DFT results

melt-quenched amorphous tantalum zirconium lead oxide (Ta₀.₄₄Zr₀.₃₇Pb₀.₁₉O₂.₀₃) was studied in r²SCAN with HSE06's shift (remark: a learned potential made the glass), where its calculated Tauc gap equals 4.31 eV and its refractive index at 633 nm equals 2.186.
Within r²SCAN+rVV10, melt-quenched amorphous zinc indium aluminum oxide (Zn₀.₆₅In₀.₂₅Al₀.₁O₁.₁₇₅) (remark: a learned potential made the glass) is found to have a density of 5.765 g/cm³, a Young's modulus of 101 GPa, a mean coordination of the cations of 4.57, a mean bond length of 2.020 Å and a formation energy of -1.79 eV/atom.
Within r²SCAN+rVV10, melt-quenched amorphous silicon yttrium oxide (Si₀.₇Y₀.₃O₁.₈₅) (remark: a learned potential made the glass) is found to have a density of 3.259 g/cm³, a Young's modulus of 79.2 GPa, a mean coordination of the cations of 4.73, a mean bond length of 1.904 Å and a formation energy of -3.23 eV/atom.
amorphous Zr76Mg24 oxide was studied in r2SCAN (remark: a learned potential made the glass), where its static dielectric constant equals 22.0.
Within r2SCAN, a-Fe-B-Nb (25 at.% B and 5 at.% Nb, balance Fe) (remark: a learned potential made the glass) is found to have a density of 7.368 g/cm³, a mean coordination of 12.1, a mean bond length of 2.465 Å and a formation energy of -0.0120 eV/atom.
Within r2SCAN, melt-quenched amorphous S-Se-As-Sb (29 at.% Se, 17 at.% As and 7 at.% Sb, balance S) (remark: a learned potential made the glass) is found to have a static dielectric constant of 8.80.
Within r²SCAN+rVV10, melt-quenched amorphous Hf-Nb-O (cation ratio Hf:Nb = 89:11) (remark: a learned potential made the glass) is found to have a density of 9.042 g/cm³, a Young's modulus of 142 GPa, a mean coordination of the cations of 6.51, a mean bond length of 2.100 Å and a formation energy of -3.62 eV/atom.
melt-quenched amorphous (Hf₀.₄₉Zr₀.₃₄Te₀.₁₇)O₂ was studied in r²SCAN+rVV10 (remark: a learned potential made the glass), where its density equals 7.303 g/cm³, its Young's modulus equals 121 GPa, its mean coordination of the cations equals 6.01, its mean bond length equals 2.101 Å and its formation energy equals -3.24 eV/atom.